DFT results

ErSCl (Pmmn)
functional: HSE06+D3(BJ)
computed band gap: 3.4 eV

tetragonal AlIn8 (I4/mmm, tetragonal)
functional: r²SCAN
formation enthalpy: 0.1 eV atom⁻¹

orthorhombic AlHfNTi2 (Cmcm, orthorhombic)
functional: PBEsol
DOS near E_F (about ±0.2 eV): 0.510 states/eV per atom
VRH shear modulus G: 110.9 GPa
aggregate Young's modulus Y (VRH): 268.0 GPa
Poisson's ratio ν_H in the Hill approximation: 0.209
aggregate compressional wave velocity V_P: 6.460 km s⁻¹
transverse acoustic velocity v_T in polycrystalline form: 3.919 km s⁻¹

LaGaAl3 (I4mm), neutral Al vacancy (4-fold site), 45-atom cell
functional: r2SCAN+D4
DOS near E_F (about ±0.4 eV): 0.444 states/eV per atom